Simulation summary

compound; system; functional; result
gaseous H3PO3; name: phosphonic acid; ωB97X-D3(BJ); "shortest phosphorus–oxygen bond length 1.464 Å; longest P–O bond length 1.590 Å; bond length between O and H 0.965 Å; bond length between P and H 1.395 Å"
gaseous H3PO4⁺; doublet, cation of: phosphoric acid; ωB97X-D3(BJ); "shortest phosphorus–oxygen bond length 1.536 Å; longest P–O bond length 1.576 Å; bond length between O and H 0.972 Å"